{"compound": "Fe3Si", "space_group": "Fm-3m", "system": "-2.4% uniaxial strain along [001], other dimensions held", "method": "DFT-PBEsol", "remark": "without LO-TO splitting", "highest optical phonon frequency at Γ [1/cm]": 367}
{"compound": "ordered Mg0.2Cd0.4Hg0.4Se", "space_group": "I-4m2", "system": "-3.6% uniaxial strain along [110]", "method": "DFT-PBEsol", "remark": "without LO-TO splitting", "highest optical phonon frequency at Γ [1/cm]": 295}
{"compound": "PtNiSe4", "space_group": "C2/m", "method": "r2SCAN+D3(BJ)", "remark": "without LO-TO splitting", "highest optical phonon frequency at Γ [1/cm]": 270}
{"compound": "SnCl4", "space_group": "C2/c", "system": "at 3 GPa", "method": "rVV10", "remark": "without LO-TO splitting", "highest optical phonon frequency at Γ [1/cm]": 382}
{"compound": "CuSi", "space_group": "Immm", "system": "at 2.5 GPa", "method": "hybrid DFT (HSE06)", "remark": "without LO-TO splitting", "highest optical phonon frequency at Γ [1/cm]": 443}
{"compound": "Rb2KI3", "space_group": "P-3m1", "method": "DFT-PBEsol", "remark": "without LO-TO splitting", "highest optical phonon frequency at Γ [1/cm]": 117}
{"compound": "ordered Mg1.5Zn0.5IrSi", "space_group": "P3m1", "method": "DFT-PBEsol", "remark": "without LO-TO splitting", "highest optical phonon frequency at Γ [1/cm]": 382}
{"compound": "Ga2Al4N5P", "space_group": "P3m1", "method": "PET-OMat-S (machine-learned potential)", "remark": "without LO-TO splitting", "highest optical phonon frequency at Γ [1/cm]": 795}